Computed values

K2MgI4 in Cmmm by PBEsol (remark: without LO-TO splitting) -> ω_max(Γ) 216 cm^-1
TiCoCuZn in F4̄3m, no. 216 by PET-OMat-S (machine-learned potential) (remark: without LO-TO splitting) -> ω_max(Γ) 250 cm^-1